Computed values

* ScTi<sub>4</sub>Al<sub>15</sub> [I4/m]: r2SCAN meta-GGA volume 16.0 Å³ per atom
* NbMoMn<sub>3</sub>P<sub>5</sub> [R3m]: r2SCAN+rVV10 D<sub>calc</sub> 5.89 g/cc, E<sub>hull</sub> (compound itself excluded from the hull) 75 meV per atom, E<sub>coh</sub> 4.74 eV per atom, electronic density of states at the Fermi level N(E<sub>F</sub>) 0.59 per eV per atom
* BaB<sub>3</sub>C<sub>2</sub>N [C2]: SCAN D<sub>calc</sub> 3.71 g/cc
* Bi<sub>2</sub>ZnFeTe<sub>5</sub> [P-1]: r2SCAN+rVV10 maximum local moment m<sub>max</sub> 3.08 μB, μ_0M_s 0.00 T, energy of the lowest non-ferromagnetic order relative to the ferromagnetic state -205 meV per magnetic atom
* Ga2IrO5 [C2/m]: PET-MAD, harmonic, on a structure that the potential relaxed and DFT didn't lowest zone-center optical phonon frequency (MLIP, imaginary shown as negative) 18 1/cm, ML-potential frequency of the top Gamma-point phonon excluding the LO shift 843 1/cm, lowest phonon frequency at cell-doubling wavevectors from a machine-learning potential (negative if imaginary) 9 1/cm, most negative phonon frequency (MLIP, 0 if no imaginary modes) 0 1/cm, highest phonon frequency from a machine-learned interatomic potential 851 1/cm, average vibrational frequency calculated with a machine-learned force field 396 1/cm
* ScHfC<sub>2</sub>N<sub>5</sub> [P-1]: r2SCAN+rVV10 magnetic moment per atom 0.00 μB per atom
* Nd6Fe2Ga [Immm]: r2SCAN meta-GGA elastic shear modulus 19 GPa, tensile modulus 50 GPa
* copper sesquioxide [R-3c]: r2SCAN+U stabilization energy of the most stable spin configuration found, collinear or not, relative to the trial's own configuration 0.0 meV per magnetic atom, energy lowering due to spin noncollinearity with the structure frozen 0.0 meV per magnetic atom, energy gain of noncollinear order over the lowest collinear state 0.0 meV per magnetic atom, noncoplanar energy gain ΔE vs. the lowest collinear or coplanar spin arrangement 0.0 meV per magnetic atom, stabilization energy of the lowest collinear or noncollinear state relative to the ferromagnet 99 meV per magnetic atom, magnetization allowing for noncollinear spins 0.00 T
* Co<sub>2</sub>Hf<sub>2</sub>NbN<sub>5</sub> [Cmc2<sub>1</sub>]: r2SCAN meta-GGA calculated minimum direct energy gap 0.90 eV
* chalcopyrite CuAlSe2 [I-42d]: AFQMC on cohesion (against r2SCAN+rVV10) auxiliary-field quantum Monte Carlo correction to the cohesive energy -0.14 eV per atom
* VSbO<sub>3</sub> [Pnma]: r2SCAN+U elastic shear modulus 72 GPa, tensile modulus 187 GPa
* HfSn3O5 [P21/c]: r2SCAN+rVV10 magnetic moment per atom 0.00 μB per atom